Crystal  Symmetry  Case  Functional  Remark  Result
RhPd₂In₄ intermetallic  No. 139  -  LDA  -  density of states within about 0.4 eV of the Fermi level 0.502 states/eV per atom
FePd₇ intermetallic  No. 225  Pd_Fe⁰ center, simulation box of 32 atoms  GGA-PBEsol  -  density of states within about 0.4 eV of the Fermi level 1.306 states/eV per atom; spin polarisation near the Fermi level -22.25 %; net spin moment of the cell 19.82 μB; largest spin moment on one atom 3.397 μB
scandium sulfide (ScS₃)  No. 11  -  rev-vdW-DF2  doubtful  density of states within about 0.4 eV of the Fermi level 0.193 states/eV per atom
Cr4ZnC2P  P-6m2  -  GGA-PBEsol  -  density of states within about 0.4 eV of the Fermi level 0.887 states/eV per atom
A15 Ti₃Ir  -  Mo_Ir center, sublattice concentration 1/8  GGA-PBEsol  -  density of states within about 0.4 eV of the Fermi level 1.345 states/eV per atom
Cd4PdPtCu6  R-3m  -  r²SCAN  -  density of states within about 0.4 eV of the Fermi level 0.275 states/eV per atom
tantalum niobium vanadium silicide (Ta₃NbV₆Si₆)  No. 38  Sn_Ta center (next to 5 Si, 2 Ta and 8 V), sublattice concentration 1/6  r²SCAN  -  density of states within about 0.4 eV of the Fermi level 0.692 states/eV per atom
Mg₂Y intermetallic  No. 141  -  r2SCAN+SOC  -  density of states within about 0.4 eV of the Fermi level 0.841 states/eV per atom
Ca2CoWO6  Fm-3m  -  WC  -  density of states within about 0.4 eV of the Fermi level 0.366 states/eV per atom; spin polarisation near the Fermi level -56.10 %; largest spin moment on one atom 2.499 μB
InTe  Fm-3m  Sb substituting for In, 12.5% Sb  HSE12s  doubtful: the k-mesh, or the interpolation on it, may be too coarse  density of states within about 0.4 eV of the Fermi level 0.402 states/eV per atom
Pt₂AuCu₅ intermetallic  No. 139  Pt_Cu⁰ center (next to 2 Au, 6 Cu and 4 Pt), simulation box of 32 atoms  HSE  -  density of states within about 0.4 eV of the Fermi level 0.271 states/eV per atom
MgScZr intermetallic  No. 129  Zr_Sc⁰ center, simulation box of 24 atoms  HSE  -  density of states within about 0.4 eV of the Fermi level 0.697 states/eV per atom
VPt₁₄Zn intermetallic  No. 123  -  r²SCAN  -  density of states within about 0.4 eV of the Fermi level 1.042 states/eV per atom
Mn4CrO8  C2/m  -  GGA-PBEsol  not the ground state  density of states within about 0.4 eV of the Fermi level 0.426 states/eV per atom; spin polarisation near the Fermi level 4.72 %; largest spin moment on one atom 3.570 μB
LaZnAl intermetallic  No. 62  -  r²SCAN  -  density of states within about 0.4 eV of the Fermi level 0.498 states/eV per atom
YPtSn intermetallic  No. 157  La_Y center, sublattice concentration 1/9  r²SCAN  -  density of states within about 0.4 eV of the Fermi level 0.318 states/eV per atom
Ga₂Al₃N₃P₂  No. 160  -  optB86b-vdW  -  density of states within about 0.4 eV of the Fermi level 0.079 states/eV per atom
Nb2In  I4/mmm  Cr substituting for Nb, 1 in 18  GGA-PBEsol  -  density of states within about 0.4 eV of the Fermi level 0.837 states/eV per atom
zirconium titanium carbide (Zr₄TiC₅)  No. 12  Hf_Zr center (site 1 of 2), sublattice concentration 1/12  rev-vdW-DF2  -  density of states within about 0.4 eV of the Fermi level 0.167 states/eV per atom
L12 YPd₃  No. 221  Va_Y⁰ center, simulation box of 32 atoms  GGA-PBEsol  -  density of states within about 0.4 eV of the Fermi level 0.804 states/eV per atom
BaPt₂Ga₂ intermetallic  No. 139  -  HISS  -  density of states within about 0.4 eV of the Fermi level 0.440 states/eV per atom
tantalum tungsten molybdenum selenide (TaWMo₂Se₈)  No. 44  In_Mo center, sublattice concentration 1/4  r2SCAN+D3(BJ)  -  density of states within about 0.4 eV of the Fermi level 0.531 states/eV per atom
Zr3Zn3N  Fd-3m  -  HSEsol  -  density of states within about 0.4 eV of the Fermi level 0.514 states/eV per atom
InB₄Sb₅  No. 8  -  HSE  -  density of states within about 0.4 eV of the Fermi level 0.103 states/eV per atom
Ta₂Pd intermetallic  No. 69  Nb_Ta center, sublattice concentration 1/18  r2SCAN+SOC  -  density of states within about 0.4 eV of the Fermi level 0.755 states/eV per atom
Cu₃SbSe₄  No. 31  Te_Se center (site 1 of 3), sublattice concentration 1/16  r²SCAN  -  density of states within about 0.4 eV of the Fermi level 0.352 states/eV per atom
strontium palladium phosphide (Sr₂Pd₅P₂)  No. 123  Va_P⁰ center, simulation box of 36 atoms  BEEF-vdW  -  density of states within about 0.4 eV of the Fermi level 0.373 states/eV per atom
Zr2PtSi2  Immm  neutral Zr-on-Si antisite, 35-atom cell  HSE  -  density of states within about 0.4 eV of the Fermi level 0.410 states/eV per atom
CeNiGa intermetallic  No. 189  -  r2SCAN+SOC  -  density of states within about 0.4 eV of the Fermi level 1.692 states/eV per atom
Y4Nb2Ir8GaSi5  C2  close pair  HSE  -  density of states within about 0.4 eV of the Fermi level 0.411 states/eV per atom
ZrVCo₄ intermetallic  No. 216  -  HSE12s  doubtful: the cells may be in different spin or electronic states, so their differences needn't come from the stated change  density of states within about 0.4 eV of the Fermi level 0.614 states/eV per atom; spin polarisation near the Fermi level -23.91 %; largest spin moment on one atom 1.912 μB
Sr₂MgAg intermetallic  No. 225  -  GGA-PBEsol  -  density of states within about 0.4 eV of the Fermi level 0.788 states/eV per atom